Task: estimate the PET-OMAD-S+D3(BJ) (machine-learned potential) result for AsB5P2Sb2 (space group #44).
Answer: min. optical phonon freq. at Γ (imag. as negative) 96.09 1/cm

Task: estimate the SevenNet-0 (machine-learned potential) result for the point defect V_Si^{0} (site 1 of 3) in Ge4Si3 (space group #119) (70-atom cell, Si-rich).
Answer: defect formation energy 1.8 eV

Task: estimate the DFT (PBEsol) result for LaIrAl3 (space group I4mm).
Answer: ΔE_f -0.7 eV atom⁻¹

Q: What does PET-MAD-S 1.6 (machine-learned potential) give for Ti6CuGa2 (space group P-62m)?
A: The volume per atom is 16 Å³ per atom.

Task: estimate the r2SCAN+rVV10 result for Fe7Co5Ni2 (space group P4/mmm).
Answer: D(E) averaged from about 0.4 eV below to about 0.4 eV above E_F 0.675 states/eV per atom, spin polarization near the Fermi level -59.41 % and highest spin moment of any atom 3.177 μB

Task: estimate the BLYP result for Ag2Cu2Ir2Ni (space group #8) (remark: doubtful: it includes the strain energy of another functional's geometry).
Answer: E_mix (ref. NiAg2Cu4 and NiAg2Ir4, both Cm) 64.02 meV per atom

Q: What does DFT (r2SCAN) give for CoNi2Sn4 (space group #12)?
A: The ΔE_f is -0.1 eV atom⁻¹.

Task: estimate the r2SCAN+SOC result for a neutral Ru-on-Al antisite (next to 5 Al, 8 Ru and 1 W) in WRu5Al4 (space group P4/mmm) (40-atom cell).
Answer: D(E) averaged from about 0.4 eV below to about 0.4 eV above E_F 0.642 states/eV per atom

Task: estimate the DFT (LDA) result for Mg2SrY (110) (space group #123) (11.1 Å film) (remark: doubtful: it includes the strain energy of another functional's geometry).
Answer: surface formation energy 0.7 J m⁻²

Task: estimate the r2SCAN+rVV10 result for the point defect Re_Ga (site 2 of 2) in γ-GaSe (7.14% Re).
Answer: cell length a 3.760 Å, cell length c 24.01 Å, mean distance between the dopant and its 4 nearest neighbours 2.403 Å and atomic volume change ΔΩ/Ω_0 -0.091 %

Task: estimate the hybrid DFT (HSE06) result for Al substituting for B (site 3 of 3) in BeB2C2 (space group Pmmn) (1 in 16).
Answer: computed width of the largest electronic gap close to E_F 0.599 eV and computed highest occupied to lowest unoccupied eigenvalue gap 0.599 eV

Task: estimate the AM05 result for BaBiCuSe3 (010) (space group #11) (8.3 Å film).
Answer: computed E_g 1.2 eV

Q: What does hybrid DFT (HSE06) give for Au2GaLaSi (space group #129)?
A: The D(E) averaged from about 0.4 eV below to about 0.4 eV above E_F is 0.297 states/eV per atom.

Task: estimate the PET-OMat-S (machine-learned potential) result for the point defect Pb_Ga in a sheet of GaIn3SSe3 (1 in 4).
Answer: ΔE_sub 1.0 eV

Task: estimate the r2SCAN+rVV10 result for the point defect Si_Cu^{0} in Cu2HgSe4Si (space group #121) (32-atom cell).
Answer: computed width of the largest electronic gap close to E_F 0.319 eV and computed highest occupied to lowest unoccupied eigenvalue gap 0.000 eV

Q: What does hybrid DFT (HSE06) give for the point defect Cu_Ni in CaNNi (space group #131) (1 in 8)?
A: The D(E) averaged from about 0.4 eV below to about 0.4 eV above E_F is 0.013 states/eV per atom and the highest spin moment of any atom is 0.870 μB.